Simulation summary

Task: estimate the r2SCAN+rVV10 result for NbTaAg6Te8 in P-4m2.
Answer: ⟨q_Bader⟩(Ag) 0.04 e, ⟨q_Bader⟩(Ta) 1.40 e, ⟨q_Bader⟩(Nb) 1.32 e and ⟨q_Bader⟩(Te) -0.37 e

Task: estimate the r2SCAN+U result for Ti2CeSr2O7 in I4/mmm.
Answer: ⟨q_Bader⟩(Sr) 1.59 e, ⟨q_Bader⟩(Ce) 2.13 e, ⟨q_Bader⟩(Ti) 2.22 e and ⟨q_Bader⟩(O) -1.39 e

Q: What does r2SCAN+rVV10 give for AcCdNaBr6 in P-31c?
A: The ⟨q_Bader⟩(Na) is 0.88 e, the ⟨q_Bader⟩(Cd) is 1.09 e, the ⟨q_Bader⟩(Ac) is 2.19 e and the ⟨q_Bader⟩(Br) is -0.69 e.

Task: estimate the r²SCAN result for Ce2N2S in P-3m1.
Answer: ⟨q_Bader⟩(Ce) 2.04 e, ⟨q_Bader⟩(N) -1.45 e and ⟨q_Bader⟩(S) -1.19 e

Task: estimate the r²SCAN result for Cr4MnCoS8 in F-43m.
Answer: ⟨q_Bader⟩(Co) 0.95 e, ⟨q_Bader⟩(Mn) 1.26 e, ⟨q_Bader⟩(Cr) 1.42 e and ⟨q_Bader⟩(S) -0.98 e

Task: estimate the r²SCAN result for AgZr4Mg in P4/mmm.
Answer: ⟨q_Bader⟩(Mg) 1.00 e and ⟨q_Bader⟩(Ag) -1.14 e

Q: What does r²SCAN give for Pd2LaGe in Pnma?
A: The ⟨q_Bader⟩(La) is 1.55 e, the ⟨q_Bader⟩(Pd) is -0.68 e and the ⟨q_Bader⟩(Ge) is -0.19 e.

Q: What does r²SCAN give for Pd2CuGa in P4/mmm?
A: The ⟨q_Bader⟩(Pd) is -0.41 e, the ⟨q_Bader⟩(Cu) is 0.20 e and the ⟨q_Bader⟩(Ga) is 0.63 e.

Q: What does r2SCAN+rVV10 give for In2S3 in Cmc21?
A: The ⟨q_Bader⟩(In) is 1.39 e and the ⟨q_Bader⟩(S) is -0.93 e.

Task: estimate the r2SCAN+rVV10 result for TiSiTe3 in R-3.
Answer: ⟨q_Bader⟩(Ti) 1.45 e, ⟨q_Bader⟩(Si) 0.67 e and ⟨q_Bader⟩(Te) -0.71 e

Q: What does r²SCAN give for TaMn in Pm-3m?
A: The ⟨q_Bader⟩(Ta) is 0.75 e and the ⟨q_Bader⟩(Mn) is -0.75 e.

Task: estimate the r²SCAN result for NiRaH6 in R-3m.
Answer: ⟨q_Bader⟩(Ra) 1.60 e, ⟨q_Bader⟩(Ni) 0.37 e and ⟨q_Bader⟩(H) -0.33 e

Task: estimate the r²SCAN result for Zr3S4 in P-1.
Answer: ⟨q_Bader⟩(Zr) 1.82 e and ⟨q_Bader⟩(S) -1.37 e

Q: What does r²SCAN give for TmTl2NaF6 in C2/m?
A: The ⟨q_Bader⟩(Na) is 0.90 e, the ⟨q_Bader⟩(Tl) is 0.87 e, the ⟨q_Bader⟩(Tm) is 2.32 e and the ⟨q_Bader⟩(F) is -0.83 e.

Q: What does r²SCAN give for Re3N in P-6m2?
A: The ⟨q_Bader⟩(Re) is 0.44 e and the ⟨q_Bader⟩(N) is -1.33 e.

Task: estimate the r2SCAN+rVV10 result for Sr3BaSb3 in P2_13.
Answer: ⟨q_Bader⟩(Ba) 1.22 e, ⟨q_Bader⟩(Sr) 1.38 e and ⟨q_Bader⟩(Sb) -1.79 e

Q: What does r²SCAN give for Li4ScOsO6 in C2?
A: The ⟨q_Bader⟩(Li) is 0.90 e, the ⟨q_Bader⟩(Sc) is 2.05 e, the ⟨q_Bader⟩(Os) is 2.23 e and the ⟨q_Bader⟩(O) is -1.32 e.

Task: estimate the r2SCAN+rVV10 result for Ta7S12 in C2/m.
Answer: ⟨q_Bader⟩(Ta) 1.71 e and ⟨q_Bader⟩(S) -1.00 e

Task: estimate the r²SCAN result for MnLu2O2Se2 in P-4m2.
Answer: ⟨q_Bader⟩(Lu) 2.13 e, ⟨q_Bader⟩(Mn) 1.08 e, ⟨q_Bader⟩(O) -1.40 e and ⟨q_Bader⟩(Se) -1.27 e

Q: What does r²SCAN give for Al4ZnAg3Y2 in P-4m2?
A: The ⟨q_Bader⟩(Y) is 1.70 e, the ⟨q_Bader⟩(Ag) is -2.17 e, the ⟨q_Bader⟩(Zn) is -0.90 e and the ⟨q_Bader⟩(Al) is 1.01 e.

Task: estimate the r²SCAN result for Cu3Ti-type SnCu3.
Answer: ⟨q_Bader⟩(Cu) -0.08 e and ⟨q_Bader⟩(Sn) 0.23 e

Task: estimate the r²SCAN result for Mn4GeSe8 in F-43m.
Answer: ⟨q_Bader⟩(Mn) 1.17 e, ⟨q_Bader⟩(Ge) 0.86 e and ⟨q_Bader⟩(Se) -0.69 e

Q: What does r2SCAN+rVV10 give for Zr3AsTe3 in P2_1/m?
A: The ⟨q_Bader⟩(Zr) is 1.62 e, the ⟨q_Bader⟩(As) is -1.86 e and the ⟨q_Bader⟩(Te) is -1.00 e.

Task: estimate the r²SCAN result for Pd2MgLa3 in P4/mmm.
Answer: ⟨q_Bader⟩(La) 1.17 e, ⟨q_Bader⟩(Mg) -0.46 e and ⟨q_Bader⟩(Pd) -1.52 e

Task: estimate the r²SCAN result for CaGa3CmO7 in P2_1.
Answer: ⟨q_Bader⟩(Ca) 1.65 e, ⟨q_Bader⟩(Ga) 1.89 e, average Bader charge of Cm 2.20 e and ⟨q_Bader⟩(O) -1.36 e

Q: What does r²SCAN give for Hf2MgP3 in P-3m1?
A: The ⟨q_Bader⟩(Mg) is 1.68 e, the ⟨q_Bader⟩(Hf) is 1.88 e and the ⟨q_Bader⟩(P) is -1.81 e.

Q: What does r²SCAN give for Ni8MgLaB2 in P6/mmm?
A: The ⟨q_Bader⟩(La) is 1.41 e, the ⟨q_Bader⟩(Mg) is 1.62 e, the ⟨q_Bader⟩(Ni) is -0.31 e and the ⟨q_Bader⟩(B) is -0.27 e.

Task: estimate the r2SCAN+U result for SrMnSe2O6 in P2_1/c.
Answer: ⟨q_Bader⟩(Sr) 1.69 e, ⟨q_Bader⟩(Mn) 1.56 e, ⟨q_Bader⟩(Se) 2.04 e and ⟨q_Bader⟩(O) -1.22 e

Task: estimate the r²SCAN result for NbPd2Pt5 in I4/mmm.
Answer: ⟨q_Bader⟩(Nb) 1.77 e, ⟨q_Bader⟩(Pd) 0.06 e and ⟨q_Bader⟩(Pt) -0.38 e

Task: estimate the r2SCAN+rVV10 result for In4(P2S6)3 in P21/c.
Answer: ⟨q_Bader⟩(In) 1.41 e, ⟨q_Bader⟩(P) 1.33 e and ⟨q_Bader⟩(S) -0.76 e

Task: estimate the r2SCAN+U result for LiNiPdF6 in P42nm.
Answer: ⟨q_Bader⟩(Li) 0.92 e, ⟨q_Bader⟩(Ni) 1.53 e, ⟨q_Bader⟩(Pd) 1.62 e and ⟨q_Bader⟩(F) -0.68 e

Task: estimate the r²SCAN result for Rh2LaBaN2 in P-4m2.
Answer: ⟨q_Bader⟩(Ba) 1.33 e, ⟨q_Bader⟩(La) 1.74 e, ⟨q_Bader⟩(Rh) -0.20 e and ⟨q_Bader⟩(N) -1.33 e